| crystal | symmetry | case | method | remark | result |
|---|---|---|---|---|---|
| TiSi | Pnma | one excess Mg atom, occupying a Si site after displacing its Si atom | DFT (r2SCAN) | - | Mg Bader charge 1.44 e; Mg magnetic moment 0 μB; Ω_rel 24.9 Å3; shortest Mg-Si interatomic distance 2.37 Å; shortest Mg-Ti interatomic distance 2.62 Å |
| amorphous oxide with a metal composition of In:Ga:Zn = 1:2:1 | - | O atom (bonded to 1 In, 1 Ga and 2 Zn at 1.88 to 2.32 Å) (the higher in coupling of 2 such), pristine, quenched model 5 | DFT (r2SCAN) | such values missed their lab check; a learned potential made the glass | ¹⁷O NMR quadrupolar coupling parameter C_Q -2.03 MHz; asymmetry ηQ of the quadrupole coupling tensor 0.77 |
| W | Im-3m | ordered alloy formed by replacing 1 out of every 16 W atoms with S, charge-neutral W15S cell with P4mm symmetry, under [100] uniaxial tensile stress, remaining stresses zero | DFT (r2SCAN) | the cell distorts with no load, and only one orientation of that was followed | dilatation at 1% applied strain in tension 0.5 %; dilatation at 2.5% applied strain in tension 1.1 %; dilatation at 5% applied strain in tension 2.3 %; dilatation at 7.5% applied strain in tension 3.4 %; dilatation at 8.8% applied strain in tension 3.8 %; dilatation at 10% applied strain in tension 4.3 % |
| Co diffusion along the Σ13 (510)[001] symmetric tilt grain boundary in fcc Cu | - | - | DFT-PBEsol | the same calculation in r2SCAN missed its lab check | segregation energy from the energetically most favorable site in bulk copper (negative if exothermic) 0.21 eV |